O_i in a-In2O3, at a site where it rests at charge 0 as a peroxide ion, with O bonded to In at 2.20 Å, In at 2.49 Å, In at 2.58 Å, In at 2.65 Å, and O bonded to In at 2.21 Å, In at 2.27 Å, In at 2.31 Å; HSE06 (remark: a learned potential made the glass; not checked against measurements, and a related check on crystals missed; one site in one model); transition level above valence band (0/-2): 1.88 eV
cubic strontium titanium trioxide in Pm-3m, no. 221, substitutional Mg on the Sr site (MgSr); r2SCAN with HSE06 band edges (remark: the carriers may be the host's own; a charge may not be stable; the host's gap is unsure; the carriers probably lie mostly on the host's atoms); transition level above valence band (+2/0): 0.69 eV; transition level below conduction band (+2/0): 2.65 eV
Ti on an outer site of S in free-standing monolayer TiS3; HSE06 (remark: depends on the cell's size; such values missed their lab check); transition level above valence band (0/-1): 1.12 eV; transition level below conduction band (0/-1): -0.03 eV; transition level relative to the vacuum level (0/-1): -4.64 eV
wurtzite gallium mononitride, substitutional Pt on the Ga site (PtGa), M_tot = 2 μ_B at q = -1, M_tot = 1 μ_B at q = -2; HSE06; transition level above valence band (-1/-2): 3.06 eV; transition level below conduction band (-1/-2): 0.16 eV
beta-trisilicon tetranitride in P6_3/m, no. 176, substitutional Ga on the Si site (GaSi), ground-state structure at each charge state q; DD-r2SCAN (remark: not checked against measurements); transition level above valence band (0/-1): 1.20 eV; pressure coefficient of the transition level's height above the valence band (0/-1): -2 meV/GPa; pressure coefficient of the transition level's depth below the conduction band (0/-1): 16 meV/GPa
zinc blende gallium monophosphide in F-43m, no. 216, substitutional Cl on the P site (ClP); DD-RSH-CAM; transition level above valence band (+2/0): 1.56 eV; transition level below conduction band (+2/0): 0.76 eV
m-zirconium(IV) oxide, defect pair of substitutional Cl on the O site and an O vacancy (ClO–VO), ground-state structure at each charge state q; HSE06 (remark: its two charges lie on unlike sites or axes; not checked against measurements); transition level above valence band (+3/+2): 3.88 eV; pressure coefficient of the transition level's height above the valence band (+3/+2): -33 meV/GPa; pressure coefficient of the transition level's depth below the conduction band (+3/+2): 29 meV/GPa
GeSi3 in P-4m2, no. 115, substitutional Cr on the Si site (CrSi), at the 2g position of the ordered alloy, a site surrounded by 2 Si and 2 Ge atoms at 2.38 Å on average; DD-RSH-CAM (remark: less sure for a partly filled d or f shell; this method missed its lab check); transition level above valence band (0/-1): 0.65 eV; transition level below conduction band (0/-1): 0.25 eV
diamond (carbon), Pd interstitial defect (Pd_{i}); G0W0 from r2SCAN + r2SCAN relaxation energies (remark: a lower state may be missing; not converged with the cell's size; less sure for a partly filled d or f shell; the host's gap may be too narrow; a doubtful quasiparticle; not checked against measurements); transition level above valence band (-1/-2): 5.22 eV
interstitial Ti inside the layer in free-standing monolayer 2H-WSe2; dielectric-dependent range-separated hybrid r2SCAN (remark: the same atoms are lower as another defect; such values missed their lab check); transition level above valence band (-1/-2): 2.78 eV; transition level below conduction band (-1/-2): -0.20 eV; transition level relative to the vacuum level (-1/-2): -2.99 eV
interstitial oxygen in amorphous indium gallium zinc oxide (In:Ga:Zn = 2:1:3), at a site where it rests at charge 0 as a peroxide ion, with O bonded to Zn at 1.99 Å, Zn at 2.01 Å, Zn at 2.41 Å, and O bonded to Zn at 2.05 Å, Zn at 2.18 Å, In at 2.27 Å; HSE06 (remark: a learned potential made the glass; not checked against measurements, and a related check on crystals missed; one site in one model; includes a lasting rearrangement of the glass); transition level above valence band (0/-2): 1.58 eV
substitutional Si on the W site in freestanding 2H-WS2 monolayer; dielectric-dependent range-separated hybrid r2SCAN (remark: such values missed their lab check); transition level above valence band (+1/0): 0.41 eV; transition level below conduction band (+1/0): 2.52 eV; transition level relative to the vacuum level (+1/0): -6.02 eV; transition level above valence band (0/-1): 1.60 eV; transition level below conduction band (0/-1): 1.33 eV; transition level relative to the vacuum level (0/-1): -4.83 eV